Computed values

Mg2CdTe3 (space group Cc)
functional: r2SCAN+rVV10
elastic constant (C46): -5.2 GPa

PbCo2(HPO3)3 (space group Cm)
functional: r2SCAN+U
elastic constant (C44): 17.1 GPa
elastic constant (C55): 18.8 GPa
elastic constant (C66): 56.7 GPa
elastic constant (C15): 6.9 GPa
elastic constant (C25): -3.5 GPa
elastic constant (C35): 0.9 GPa

C10H11CoNO8 (space group P21)
functional: r2SCAN+rVV10
elastic constant (C11): 48.4 GPa
elastic constant (C12): 20.4 GPa
elastic constant (C13): 36.3 GPa
elastic constant (C22): 42.5 GPa
elastic constant (C23): 18.3 GPa
elastic constant (C33): 65.3 GPa

Ti3PdAl2 (space group Cmmm)
functional: r²SCAN
elastic constant (C11): 161 GPa
elastic constant (C12): 120 GPa
elastic constant (C13): 104 GPa
elastic constant (C22): 169 GPa
elastic constant (C23): 92.7 GPa
elastic constant (C33): 198 GPa

YCu5 (space group F-43m)
functional: r²SCAN
elastic constant (C11): 173 GPa
elastic constant (C12): 94.9 GPa
elastic constant (C44): 34.0 GPa

ScMoGa (space group Imma)
functional: r²SCAN
elastic constant (C11): 261 GPa
elastic constant (C12): 70.9 GPa
elastic constant (C13): 104 GPa
elastic constant (C22): 206 GPa
elastic constant (C23): 102 GPa
elastic constant (C33): 212 GPa

Ir2In5 (space group C2/c)
functional: r²SCAN
elastic constant (C11): 162 GPa
elastic constant (C12): 61.7 GPa
elastic constant (C13): 92.0 GPa
elastic constant (C22): 154 GPa
elastic constant (C23): 86.2 GPa
elastic constant (C33): 155 GPa

Mg9Ge5 (space group R-3)
functional: r²SCAN
elastic constant (C11): 134 GPa
elastic constant (C12): 31.6 GPa
elastic constant (C13): 17.8 GPa
elastic constant (C33): 117 GPa
elastic constant (C44): 31.4 GPa
elastic constant (C14): 0.6 GPa

Fe2Pd3Cu3 (space group Immm)
functional: r²SCAN
elastic constant (C44): 59.4 GPa
elastic constant (C55): 88.2 GPa
elastic constant (C66): 102 GPa

K4P2Se6·4H2O (space group Cmce)
functional: r²SCAN
elastic constant (C44): 5.1 GPa
elastic constant (C55): 15.1 GPa
elastic constant (C66): 5.5 GPa

C24H40N2O4 (space group P-1)
functional: r2SCAN+rVV10
elastic constant (C11): 19.8 GPa
elastic constant (C12): 12.2 GPa
elastic constant (C13): 12.6 GPa
elastic constant (C22): 21.1 GPa
elastic constant (C23): 11.3 GPa
elastic constant (C33): 49.1 GPa

CaNi3AgB (space group P6/mmm)
functional: r²SCAN
elastic constant (C11): 208 GPa
elastic constant (C12): 87.2 GPa
elastic constant (C13): 73.0 GPa
elastic constant (C33): 253 GPa
elastic constant (C44): 43.0 GPa

C18H22N4O8 (space group P-1)
functional: r2SCAN+rVV10
elastic constant (C44): 14.6 GPa
elastic constant (C55): 10.8 GPa
elastic constant (C66): 5.9 GPa
elastic constant (C14): -2.9 GPa
elastic constant (C15): 10.7 GPa
elastic constant (C16): 3.6 GPa

C11H18EuI2N4O3 (space group P-1)
functional: r2SCAN+rVV10
elastic constant (C11): 18.9 GPa
elastic constant (C12): 11.0 GPa
elastic constant (C13): 10.3 GPa
elastic constant (C22): 19.1 GPa
elastic constant (C23): 13.0 GPa
elastic constant (C33): 30.0 GPa

Au2HfAl (space group P63/mmc)
functional: r²SCAN
elastic constant (C11): 226 GPa
elastic constant (C12): 132 GPa
elastic constant (C13): 113 GPa
elastic constant (C33): 236 GPa
elastic constant (C44): 57.1 GPa

hydrodresserite (BaAl2(CO3)2(OH)4·3H2O)
functional: r2SCAN+rVV10
elastic constant (C45): -2.1 GPa
elastic constant (C46): 0.6 GPa
elastic constant (C56): -10.1 GPa

MnCr2IrO8 (space group Cmmm)
functional: r2SCAN+U
elastic constant (C11): 535 GPa
elastic constant (C12): 28.3 GPa
elastic constant (C13): 150 GPa
elastic constant (C22): 443 GPa
elastic constant (C23): 168 GPa
elastic constant (C33): 482 GPa

Sr4Ir6O19 (space group I23)
functional: r²SCAN
elastic constant (C11): 214 GPa
elastic constant (C12): 60.5 GPa
elastic constant (C44): 21.7 GPa

La3CoZn (space group C2/m)
functional: r²SCAN
elastic constant (C46): 9.5 GPa

Nb3WSe8 (space group Cm)
functional: r2SCAN+rVV10
elastic constant (C44): 55.0 GPa
elastic constant (C55): 15.4 GPa
elastic constant (C66): 14.8 GPa
elastic constant (C15): 1.2 GPa
elastic constant (C25): -8.9 GPa
elastic constant (C35): -15.5 GPa

C10H8MnN14 (space group P-1)
functional: r2SCAN+rVV10
elastic constant (C24): -0.5 GPa
elastic constant (C25): -2.5 GPa
elastic constant (C26): 2.9 GPa
elastic constant (C34): -2.0 GPa
elastic constant (C35): -1.6 GPa
elastic constant (C36): 0.4 GPa

KV2Br6 (space group C2/m)
functional: r2SCAN+U+rVV10
elastic constant (C46): -5.2 GPa

TiZnGa (space group P-6m2)
functional: r²SCAN
elastic constant (C11): 247 GPa
elastic constant (C12): 81.3 GPa
elastic constant (C13): 64.1 GPa
elastic constant (C33): 208 GPa
elastic constant (C44): 95.9 GPa

RbAg2IBr2 (space group P21/m)
functional: r2SCAN+rVV10
elastic constant (C46): -0.3 GPa